With HSE06-D3(BJ)//r2SCAN+rVV10, we obtain for the reaction O-H* + MoCl5 → O-MoCl4* + HCl at a full inhibitor layer of trichloro(propyl)silane (bound by Si(nPr)Cl3 + H* → SiC3H7Cl2* + HCl; 2.7 per nm²), less one molecule per cell, on OH-terminated amorphous Al₂O₃ (7.2 OH nm⁻²) (1.11 nm² cell) (remark: not checked against measurements; one patch of a glass that a learned potential made; the slab has a lower form) a transition-state energy referenced to the reactants at infinite separation of -0.44 eV, an energy barrier with respect to the adsorbed state of 1.10 eV, a ΔE_TS, inhibited minus uninhibited surface, each at its best site of 1.00 eV, a reaction energy from the separated reactants to the adsorbed products of -1.27 eV and a ΔE_rxn (separated reactants → separated products) of -1.27 eV.
With HSE06-D3(BJ)//r2SCAN+rVV10, we obtain for the reaction N-H* + HfCl4 → N-HfCl3* + HCl at a full inhibitor layer of HCOOH (bound by HCOOH + NH2* → CHO2* + NH3; 4.3 per nm²), less one molecule per cell, on a-Si₃N₄ with an areal density of 4.3 per nm² for NH₂ and 4.3 per nm² for NH (1.16 nm² cell) (remark: not checked against measurements; its edge-sharing tetrahedra may be unusually reactive; one patch of a glass that a learned potential made; the slab has a lower form) a transition-state energy referenced to the reactants at infinite separation of -0.05 eV, an energy barrier with respect to the adsorbed state of 1.49 eV, a ΔE_TS, inhibited minus uninhibited surface, each at its best site of 1.45 eV, a reaction energy from the separated reactants to the adsorbed products of -0.27 eV and a ΔE_rxn (separated reactants → separated products) of 0.23 eV.
Calculations on the reaction O-H* + MoOCl4 → O-MoOCl3* + HCl at a full inhibitor layer of ethanol (bound by EtOH + OH* → C2H5O* + H2O; 3.4 per nm²) on OH-terminated amorphous SiO₂ (4.1 OH nm⁻²) (1.45 nm² cell) with optB88-vdW//r2SCAN+rVV10 (remark: not checked against measurements; one patch of a glass that a learned potential made; the slab has a lower form) yield a transition-state energy referenced to the reactants at infinite separation of 1.05 eV, an energy barrier with respect to the adsorbed state of 1.91 eV, a ΔE_TS, inhibited minus uninhibited surface, each at its best site of 1.47 eV, a reaction energy from the separated reactants to the adsorbed products of 0.54 eV and a ΔE_rxn (separated reactants → separated products) of 0.20 eV.
Calculations on the reaction MoCl5 → MoCl4* + Cl* at a full inhibitor layer of bis(dimethylamino)dimethylsilane (bound by SiMe2(NMe2)2 → SiC6H17N2* + ½ H2; 1.9 per nm²), less one molecule per cell, on bare Ru(0001) (1.57 nm² cell) with r2SCAN+rVV10 (remark: not checked against measurements) yield a transition-state energy referenced to the reactants at infinite separation of -6.08 eV, an energy barrier with respect to the adsorbed state of 0.11 eV, a ΔE_TS, inhibited minus uninhibited surface, each at its best site of -0.26 eV and a reaction energy from the separated reactants to the adsorbed products of -6.44 eV.
Calculations on the reaction MoCp2H2 → MoH(C5H5)2* + H* (MoCp2H2 = bis(cyclopentadienyl)dihydridomolybdenum) at a full inhibitor layer of butanethiol (bound by BuSH → C4H9* + S* + ½ H2; 2.7 per nm²), less one molecule per cell, on clean (110) surface of tungsten (1.48 nm² cell) with optB88-vdW//r2SCAN+rVV10 (remark: not checked against measurements; its electronic state is in doubt; the inhibitors move aside, over an unknown barrier) yield a transition-state energy referenced to the reactants at infinite separation of -1.99 eV, an energy barrier with respect to the adsorbed state of 0.56 eV and a ΔE_TS, inhibited minus uninhibited surface, each at its best site of 2.28 eV.
Calculations on the reaction Si-O + HCl → Si-Cl + H-O of one molecule with one Si-O bond in porous organosilicate glass (SiCOH) with two methyl groups to three Si (modelled as Si27C18O45H54) (at one 1.62 Å bond picked as typical, with the attacked Si bonded to 3 O and 1 C, and the leaving O to 2 Si at an angle of 141° to the bond) with r2SCAN+rVV10 (remark: barely checked against measurements; the glass is a bond-switching model; probably about 0.2 eV too low, to judge by coupled cluster on molecules) yield a transition-state energy relative to the gas-phase molecule and pristine glass of 1.16 eV and a barrier to reaction from the molecule's energetically most favourable state beside the bond of 1.50 eV.
With optB88-vdW//r2SCAN+rVV10, we obtain for the reaction Hf(NMe2)4 → HfC8H24N4(H)* (in which the surface's O-H bond parts, with what it took from the surface in brackets; Hf(NMe2)4 = tetrakis(dimethylamido)hafnium) at a full inhibitor layer of acetylacetone (enol) (bound by Hacac + OH* → C5H7O2* + H2O; 3.3 per nm²) on amorphous HfO2 with 6.7 OH per nm² (1.19 nm² cell) (remark: not checked against measurements; one patch of a glass that a learned potential made) a transition-state energy referenced to the reactants at infinite separation of 0.13 eV, an energy barrier with respect to the adsorbed state of 1.14 eV, a ΔE_TS, inhibited minus uninhibited surface, each at its best site of 2.41 eV and a reaction energy from the separated reactants to the adsorbed products of -0.72 eV.
Calculations on the reaction Hf(NEtMe)4 → Hf(NEtMe)3* + NEtMe* (Hf(NEtMe)4 = tetrakis(ethylmethylamido)hafnium) at a full inhibitor layer of 3-hexyne (bound by hexyne → C6H9* + ½ H2; 2.7 per nm²) on clean (111) surface of copper (1.48 nm² cell) with optB88-vdW//r2SCAN+rVV10 (remark: not checked against measurements; an unconfirmed saddle) yield a transition-state energy referenced to the reactants at infinite separation of 1.59 eV, an energy barrier with respect to the adsorbed state of 2.63 eV and a ΔE_TS, inhibited minus uninhibited surface, each at its best site of 2.70 eV.
With optB88-vdW//r2SCAN+rVV10, we obtain for the reaction O-H* + Ru(EtCp)2 → O-Ru(EtCp)* + EtCpH (Ru(EtCp)2 = bis(ethylcyclopentadienyl)ruthenium) at a full inhibitor layer of trimethoxy(propyl)silane (bound by Si(nPr)(OMe)3 + H* → SiC5H13O2* + CH4O; 2.0 per nm²), less one molecule per cell, on amorphous WO₃ with 4.1 OH/nm² (model of the native oxide on W) (1.46 nm² cell) (remark: not checked against measurements; from a constrained structure, not a true saddle; one patch of a glass that a learned potential made) a transition-state energy referenced to the reactants at infinite separation of -0.36 eV, an energy barrier with respect to the adsorbed state of 1.04 eV and a ΔE_TS, inhibited minus uninhibited surface, each at its best site of 0.03 eV.
With optB88-vdW//r2SCAN+rVV10, we obtain for the reaction [C6H6N]* + Ru(EtCp)2 → EtCp* + [C6H6N]Ru(EtCp) (Ru(EtCp)2 = bis(ethylcyclopentadienyl)ruthenium) at a full inhibitor layer of aniline (bound by aniline + OH* → C6H6N* + H2O; 4.2 per nm²), less one molecule per cell, on model native oxide of Cu: Cu₂O(100), bridging OH coverage 5.6 per nm² (1.43 nm² cell) (remark: not checked against measurements; a surface atom is drawn up, over an unknown barrier; from a constrained structure, not a true saddle) a transition-state energy referenced to the reactants at infinite separation of 3.79 eV and an energy barrier with respect to the adsorbed state of 4.79 eV.
Calculations on the reaction O-H* + MoO2Br2 → O-MoO2Br* + HBr on OH-terminated amorphous Ta₂O₅ (4.7 OH nm⁻²) (1.27 nm² cell) with HSE06-D3(BJ)//r2SCAN+rVV10 (remark: r2SCAN+rVV10 missed its lab check on barriers; a lower path may exist; one patch of a glass that a learned potential made; the slab has a lower form) yield a transition-state energy referenced to the reactants at infinite separation of -1.15 eV.
With PBE0-D3(BJ) on r2SCAN+rVV10 geometries, we obtain for the reaction Si-CH3 + H2O → Si-OH + CH4 of one molecule with one Si-CH3 bond in organosilicate glass (SiCOH) with one methyl group to each Si (modelled as Si22C22O33H66) (mean over 3 typical bonds) (remark: barely checked against measurements; the glass is a bond-switching model; probably about 0.2 eV too low, to judge by coupled cluster on molecules) a transition-state energy relative to the gas-phase molecule and pristine glass of 1.94 eV and a barrier to reaction from the molecule's energetically most favourable state beside the bond of 2.20 eV.